PBEsol ΔSCF on HSE06 geometries gives a Si atom (bonded to 1 O at 1.63 Å, 1 S at 1.99 Å and 2 Ge at 2.45 to 2.46 Å; bonded to the added S; 0.1 Å into the Si0.75Ge0.25 from the Si0.75Ge0.25/SiO2 interface at the channel's lower face) at a Si dangling bond (backed by two Ge and one O) with added S (charge 0; spin moment 1 μB; 0.8 Å into the amorphous SiO2 from the Si0.75Ge0.25/SiO2 interface at the channel's lower face) in a stack of HfO2 with an interfacial layer of SiO2 on Si0.75Ge0.25(001) strained to match silicon (remark: atoms' shifts narrowly missed their lab check; one small model of the interface; the alloy is an ordered stand-in; the frozen core made Si's shifts 12% too large in test molecules) an initial-state term of the Si 2p XPS chemical shift, measured from the mean peak position within the Si0.75Ge0.25 layer of the defect-free model of 0.29 eV.